DFT results

| crystal | space group | system | method | remark | result |
|---|---|---|---|---|---|
| diffusion of the interstitial O in bulk B20 CoSi | - | - | RPBE | the same calculation in r2SCAN missed its lab check; not relaxed in its magnetic state | migration energy 0.93 eV |
| Pt atom inserted into amorphous Ti38B25N37 | - | atom relaxed after insertion at the largest voids, unweighted mean over sites | PBEsol on r2SCAN geometries | not checked against measurements; a learned potential made the glass | insertion energy relative to bulk Pt 0.39 eV |
| MFM capacitor at V = 0 (film: Pca21 HfO2 (001), both electrodes: TiN (111) with Ti termination) | - | 8 cation planes thick, rock-salt TiN strained to fit the film, abrupt single-domain model, polarization counted from cubic fluorite, with 1/2 O added and 1/2 H added for each outermost cation at its top interface, polarized away from the top interface, planes counted from the interface that the polarization points away from | r2SCAN+rVV10 | not checked against measurements | N(EF) in cation plane 1 0.047 per eV per cation; N(EF) in cation plane 2 0.0034 per eV per cation; N(EF) in cation plane 3 0.00030 per eV per cation; N(EF) in cation plane 4 3.8e-05 per eV per cation; N(EF) in cation plane 5 0.00012 per eV per cation; N(EF) in cation plane 6 0.0015 per eV per cation |
| α-cristobalite SiO2(101) with 4.9 single silanols per nm² | - | band of the antisymmetric Si-C stretch of CH3 bonded to Si (mixed with the rock of CH3 bonded to Si; one mode per cell) at the reacting site before the step O-SiMe3* + ZnEt2 → O-ZnEt* + SiMe3Et (earlier: SiMe3(NMe2) binds at O-H and loses NMe2 as HNMe2), 1.6 nm² cell | rev-vdW-DF2 | such values missed their lab check in r2SCAN+rVV10; less sure, as it couples to atoms that were held | harmonic vibrational frequency 678 cm⁻¹ |
| breaking of the germanium–germanium bond in GeH2(OH)-GeH3 (a molecular model of germanium) by the HF2⁻ anion with the NH4⁺ cation in water | - | adduct-free direct pathway, 1 M etchant as a preformed complex, 3 added explicit waters | ωB97M-V/SMD//B3LYP-D4 | this method missed its lab check; ωB97M-V's barriers for Ge and SiGe are far above those from measured etch rates | ΔG‡ at 25 °C (maximum rise in G from the reactants or any prior minimum) 131.3 kJ/mol; log10 of the reaction rate per bond in 1/s from the Eyring equation at 25 °C with the preassociated etchant complex at 1 M -10.2 |
| zircon-type hafnium orthosilicate | - | silicon-hydrogen pair (Si_Hf–H_i), charge +2, spin 1/2, about C1 symmetry, nucleus: O with 1 Si at 1.61 Å and 2 Hf at 2.11 to 2.26 Å, 2.61 Å from the atom with the most spin | HSE06 | - | ¹⁷O HFC principal value Aii (lowest in magnitude) 5.08 MHz; ¹⁷O HFC principal value Aii (second largest in magnitude) 5.20 MHz; principal component of A(¹⁷O) with the largest absolute value -18.3 MHz; core-polarization contribution to the ¹⁷O isotropic hyperfine coupling constant 6.37 MHz |
| (0001) LaF3 surface | - | reaction La(dmae)2* + F* → La vacancy + LaF(dmae)2(g) (dmae = 2-dimethylaminoethoxide) at a top La atom (originally bonded to 9 F), cell area 1.33 nm² | HSE06-D3(BJ)//r2SCAN+rVV10 | not checked against measurements; a state may be metastable; crowded by its periodic images | ΔE_des of the etch product 6.55 eV |
| Mo | Im-3m | C-S pair (interstitial C and S on Mo's site), 108-site supercell | r2SCAN | not checked against measurements; the interaction reaches far, so further shells and periodic images may matter; only an order of magnitude, with no vibrational entropy | log₁₀ Keq for the pairing reaction X + Y ⇌ XY at 100 °C (dilute limit, concentrations normalized per host atom) 12.2; log₁₀ Keq for the pairing reaction X + Y ⇌ XY at 400 °C (dilute limit, concentrations normalized per host atom) 6.6 |
| interstitial H at the coincidence interface of Al-terminated θ-CuAl2(001) with N-terminated WC-type TaN(0001) | - | one solute atom per 1.08 nm², matched at 3:15 surface cells, rotated by 15°, TaN strained by 0.1% and -3.7% | RPBE | the same calculation in r2SCAN missed its lab check; an idealized interface, with no sites tried inside the TaN; the fracture surfaces are metastable; the conductor would break within itself first | Rice-Wang embrittlement energy per solute atom, signed negative for embrittlers and positive for cohesion enhancers, solute ending up on the CuAl2 fracture surface -0.24 eV |
| MoN | Pnma | K migration by the vacancy mechanism, on Mo's site, paired with a vacancy of Mo, axes b < c < a, rich limits set by the pure elements or spontaneous vacancies, ignoring other compounds | optB86b-vdW on r2SCAN geometries | the same calculation in r2SCAN missed its lab check; the perfect host can distort, which makes this less sure; a structure wasn't relaxed in its final electronic state; diffusion in real samples may be far faster | Mo-rich activation energy for diffusion via equilibrium vacancies 3.41 eV; N-rich activation energy for diffusion via equilibrium vacancies 2.33 eV |
| low-density amorphous InGaZnO4 (5.24 g/cm³) | - | Ga atom (with a share of the trapped electrons; neighbours O at 1.86, 1.88 and 1.89 Å; nearest metal Zn at 2.59 Å; 1.56 Å from the defect) at an O vacancy with one H 2.4 Å away (charge -1; as H on metal; the missing O was bonded to 1 Ga and 2 Zn; the metals nearest to the vacant site are Zn at 1.5 Å, Ga at 1.6 Å, Zn at 1.6 Å, Zn at 3.5 Å and Ga at 3.6 Å) | r2SCAN | such values missed their lab check; a learned potential made the glass; metals trap two of the electrons, and in HSE06 such forms are almost never as stable as charge +1 | nuclear quadrupole coupling constant C_Q of ⁷¹Ga -8.6 MHz; ηQ 0.88 |
| h-BN | P63/mmc | interstitial H, net spin 0 μB at charge +1 and 1 μB at charge 0 | r2SCAN + one-dimensional multiphonon theory with HSE06 coupling | one charge is never the lowest (negative U); the carrier changes its orbital on the way; from an extrapolated curve; such values missed their lab check badly, and real capture can be far faster | σn(T = 300 K) for direct multiphonon capture of an electron at a defect of charge +1 1.8e-14 cm² |
| clean (-111) surface of monoclinic HfO2 | - | one impact of a neutral 5 eV Cl atom, normal incidence, impact line 0.80 Å from an O atom 1.2 Å below the top and 1.59 Å from a Hf atom 1.2 Å below the top, slab at 0 K | r2SCAN | not checked against measurements; one trajectory, not a mean | ΔE_lasting = E(relaxed slab with Cl) + E(whatever left it, at rest) − E(untouched slab) − E(free Cl) -1.37 eV |
| amorphous oxide with a metal composition of In:Ga:Zn = 3:1:1 | - | In atom (bonded to 6 O; 2.93 Å from the defect) at an O vacancy holding two H (charge 0; as two H on metals; the missing O was bonded to 2 In and 1 Ga; nearest metals In at 1.8 Å, Ga at 2.0 Å, In at 2.9 Å, Zn at 3.1 Å and In at 3.3 Å) | r2SCAN | such values missed their lab check, which had only other elements; a learned potential made the glass; includes a lasting rearrangement of the glass | ¹¹⁵In NQCC (C_Q) 154 MHz; ηQ 0.75 |
| ordered Hf0.5Zr0.5O2 | Pc | aluminum-tungsten pair (AlHf–WHf), polar orthorhombic phase, Hf and Zr in alternate (001) planes, charge -1, spin 1, about C1 symmetry, nucleus: Zr with 7 O at 2.02 to 2.34 Å, 3.41 Å from the atom with the most spin | r2SCAN on HSE06 geometries | hardly checked against measurements for such a metal; the isotropic part lacks core polarization; in a test radical the isotropic part was over 25% off the all-electron value | ⁹¹Zr anisotropic hyperfine coupling constant b (A∥ = a + 2b) 0.23 MHz |
| amorphous oxide with a metal composition of In:Ga:Zn = 1:4:1 | - | In atom (bonded to 5 O; to 6 O without the defect; 2.77 Å from the defect) at an O vacancy (charge +2; the missing O was bonded to 1 In, 1 Ga and 1 Zn; nearest metals Ga at 2.0 Å, Zn at 2.3 Å, In at 2.8 Å, Ga at 3.1 Å and Zn at 3.1 Å) | HSE06 on r2SCAN geometries | such values missed their lab check, which had only other elements; a learned potential made the glass; includes a lasting rearrangement of the glass | ¹¹⁵In NQCC (C_Q) 156 MHz |
| GeSe2 with an amorphous structure | - | one triplet O2 molecule, at one cell's bottleneck, in a ring of 10 Ge and 10 Se atoms, centred 2.5 Å from the nearest atom of the undisturbed glass, closest contact O to Se 2.89 Å | r2SCAN+rVV10 | not checked against measurements; a learned potential made the glass; the search can miss sites where the gas takes an electron or reacts; the top is approximate, as no saddle converged | percolation barrier for permeation through the glass, measured from the free gas 0.23 eV; overall diffusion barrier along the optimal minimum-energy path (MEP) through the glass, referenced to the lowest-energy site 0.48 eV; zero-point energy correction to the permeation barrier 0.03 eV |
| Mg3CdTe4 | P-43m | As on Mg's site, an ordered alloy | DD-RSH-CAM | - | r_min(As–Te), charge state q = 0 2.78 Å; off-centre displacement of the As atom at charge 0 0.64 Å; r_min(As–Te), charge state q = -1 2.80 Å; off-centre displacement of the As atom at charge -1 1.09 Å; r_min(As–Te), charge state q = -2 2.64 Å; off-centre displacement of the As atom at charge -2 2.08 Å |
| In_4 on NH-terminated TiN(111), NH filling every site of the next N layer | - | lowest total energy among the structures sampled, no cluster-surface reaction | r2SCAN+rVV10 | this method missed its lab check; an idealized termination | −E_form per atom of the adsorbed cluster, relative to isolated adatoms (positive = stable) -0.24 eV; detachment energy of one atom to an isolated adatom -0.35 eV; cluster binding energy per atom with respect to atoms in vacuum (> 0 if bound) 1.76 eV; binding energy relative to separate adsorbed clusters of 2 and 2 atoms (positive if bound) -0.49 eV |
| GaN (10-10) slab with every top Ga bonded to one NH2 and every top N to one H, after swapping 6.1 NH2/nm² for Cl | - | cell area 0.99 nm² | r2SCAN+rVV10 | - | E_VBM − E_vac for the upper half of the slab -7.07 eV; LUMO level of the upper half of the slab relative to vacuum -4.80 eV |
| diamond-cubic germanium | - | indium–vacancy pair (InGe–VGe), at the measured lattice, charge 0, spin 1/2, about C2h symmetry, nucleus: Ge with 4 Ge at 2.45 to 2.48 Å, 4.16 Å from the atom with the most spin, mean of 2 alike | r2SCAN on HSE06 geometries | probably depends on the cell's size; sensitive to the k-mesh | spin density integrated over the atom's Voronoi cell 0.017 electrons |
| amorphous oxide with a metal composition of In:Ga:Zn = 3:2:1 | - | O atom (bonded to 2 In and 2 Ga; 3.39 Å from the defect) at an O vacancy holding one H (charge +1; as H on metal; the missing O was bonded to 2 In, 1 Ga and 1 Zn; nearest metals Ga at 1.9 Å, Zn at 2.1 Å, In at 2.3 Å, In at 2.7 Å and In at 3.2 Å) | LAK on r2SCAN geometries | such values missed their lab check; a learned potential made the glass | ¹⁷O QCC (C_Q) 2.63 MHz |
| reaction IrCl(CO)3* → IrCl(CO)2* + CO* on Si-terminated IrSi(011) (axes b < a < c) precovered with 7.6 I per nm² | - | A = 1.57 nm² | harmonic transition-state theory on r2SCAN+rVV10//rev-vdW-DF2 | the same calculation in rev-vdW-DF2 missed its lab check on clean surfaces' barriers; no saddle was found on the path; may be too fast, as any rise to the separated fragments isn't counted | log10 kf(200 °C) in s⁻¹ 7.0; log10 kf(300 °C) in s⁻¹ 8.5; log10 kf(400 °C) in s⁻¹ 9.6; log10 γ (reaction probability per gas-phase collision with the surface, no blocking by the layer, 300 °C) -2.9 |
| amorphous In-Ga oxide (In:Ga = 2:1) | - | O atom (bonded to 2 In and 1 Ga; 1.75 Å from the defect) at interstitial H (charge -1; as a hydroxyl; nearest metals In at 2.5 Å, In at 2.7 Å, In at 2.7 Å, In at 2.7 Å and In at 2.8 Å) | HSE06 on r2SCAN geometries | such values missed their lab check; a learned potential made the glass; metals trap two of the electrons, and in HSE06 such forms are almost never as stable as charge +1; includes a lasting rearrangement of the glass | ¹⁷O QCC (C_Q) 4.52 MHz |
| S on O's site near the interface of amorphous HfO2 on monolayer WS2 | - | 3.0 Å into the amorphous HfO2 from interface 1, at a site bonded to 3 Hf | HSE06+D3(BJ) | one site in one model; a metastable level; includes a wider rearrangement of the stack; not converged with the cell's size; this method missed its lab check; includes rebonding | configuration coordinate displacement ΔQ for the +4/+3 transition 27.5 amu^½ Å |
| rock salt Al0.75Sc0.25N with Mg on 8.33% of the cation sites and Hf on 8.33% of the cation sites | - | stress-free, one quasi-random Al28Sc12Hf4Mg4N48 cell | LDA | the same calculation in HSE06 missed its lab check | computed bandgap (counting any defect levels) 1.1 eV |
| the reaction Ta(cyclo[CCHCHCHCH])(Cp)* → Ta(Cp)* + cyclo[CCHCHCHCH]* on N-terminated ε-TaN(10-11) | - | - | harmonic transition-state theory on RPBE//rev-vdW-DF2 | an adsorbate's ring lies on the surface, and has nearly left its metal; a much lower path may exist | log10 kf(200 °C) in s⁻¹ -0.4; log10 kf(300 °C) in s⁻¹ 2.1; log10 kf(400 °C) in s⁻¹ 3.9 |
| homogeneous gas-phase protolytic reaction between MoO(CH3O)2Cl2 and CH3OH producing MoO(CH3O)3Cl and HCl | - | - | ωB97X-D3(BJ) | - | d(Mo-Cl) for the reacting bond of reactant 1 2.32 Å; Mayer bond order of the first reactant's reacting molybdenum–chlorine bond 0.93; Hirshfeld atomic charge on molybdenum in reactant 1 0.90 e; H–O bond length (reacting bond, second reactant) 0.96 Å; Mayer bond order in reactant 2 of the H–O bond involved in the reaction 0.98 |
| gallium zinc oxide (amorphous, 5 Ga per 1 Zn) | - | H atom (of a hydroxyl; nearest O at 0.991 and 1.83 Å; its O has Ga at 1.89 Å (which has 4 O), Ga at 1.90 Å (4 O)) at interstitial H (charge +1; as a hydroxyl; nearest metals Ga at 2.4 Å, Ga at 2.5 Å, Ga at 2.7 Å, Ga at 3.1 Å and Ga at 3.4 Å) | r2SCAN | such values missed their lab check, which had only other elements; a learned potential made the glass; includes a lasting rearrangement of the glass | ²H C_Q 0.220 MHz; ηQ 0.08 |
| isolated slab with 6 metal-atom layers built from bulk ferroelectric Pca21 ZrO2 in the (100) orientation | - | polarization along c, 1×2 supercell, unpassivated, 1 Ce on Zr sites per 51 Å², in the surface cation layer | r2SCAN+rVV10 | not checked against measurements | mean effective coordination number (ECoN) of Ce 4.5; average Ce bond length 2.173 Å; mean Bader charge qB of cerium 2.34 e; bond-vector change averaged over bonds far from the dopants 0.01 Å |
| adsorbate-free In2O3(111) in the bixbyite structure | - | C atom (bonded to H and 2 C) of intact adsorbed hexafluoroacetylacetone (enol), surface coverage 0.56 nm⁻² | HSE06 ΔSCF on r2SCAN+rVV10 geometries | not checked against measurements | C 1s core-level shift (CLS) referenced to C bonded to H and 2 C atoms in gas-phase hexafluoroacetylacetone (Hhfac) -2.38 eV |
| clean Si(111) 2×2 adatom reconstruction | - | band of the antisymmetric Sn-H stretch of SnH3 bonded to Si (2 modes per cell) at the reacting site after the step SnH4(g) → SnH3* + H* (at an adatom and the nearest rest atom (bare Si and bare Si)), simulation cell of 1.5 nm² | PBEsol | not checked against measurements; the product may have lower forms | integrated IR absorption intensity per cell, polarised along the surface normal 0.1 km/mol |